DFT results

Within r2SCAN ΔSCF on r2SCAN+rVV10 geometries, a Cl atom (in Cl3Ge; bonded to Ge; accepting an H bond from O; one of 3 alike) of reacted GeCl4 (split into Cl3Ge (on Si) and Cl (on Si)) on OH/H-terminated Si(100)-(2×1) (one of each per dimer, all OH on the same side of the dimer row) (coverage 0.85 per nm²) (remark: its lab check passed, but had no case like this; the surface is metastable, as it has a lower form; includes a rearrangement of the slab; other products may be lower) is found to have an EB(Cl 2p3/2) (adsorbate-free surface E_vac = 0, calibrated to one experimental line) of 203.74 eV.
Within r2SCAN ΔSCF on r2SCAN+rVV10 geometries, a Cl atom (bonded to Si of the surface) of reacted SiMe3Cl (split into C3H9Si (on N) and Cl (on Si)) on bare β-Si3N4(10-10) (coverage 0.76 per nm²) (remark: its lab check passed, but had no case like this; other products may be lower) is found to have an EB(Cl 2p3/2) (adsorbate-free surface E_vac = 0, calibrated to one experimental line) of 205.39 eV.
A Cl atom (bonded to Mo) of intact adsorbed MoCl5 on amorphous Al2O3 with 7.2 OH per nm² (coverage 0.90 per nm²) was studied in r2SCAN ΔSCF on r2SCAN+rVV10 geometries (remark: its lab check passed, but had no case like this; one small patch, and a learned potential made the glass; the surface is metastable, as it has a lower form; less sure, as electrons probably drifted into a level that the hole pulls down), where its EB(Cl 2p3/2) (adsorbate-free surface E_vac = 0, calibrated to one experimental line) equals 204.35 eV.
Within r2SCAN ΔSCF on r2SCAN+rVV10 geometries, a Cl atom (bonded to 2 Zn of the surface) of reacted MoO2Cl2 (split into ClMoO2 (on O and Zn) and Cl (on Zn)) on bare wurtzite ZnO(10-10) (coverage 0.75 per nm²) (remark: its lab check passed, but had no case like this; other products may be lower) is found to have an EB(Cl 2p3/2) (adsorbate-free surface E_vac = 0, calibrated to one experimental line) of 203.62 eV.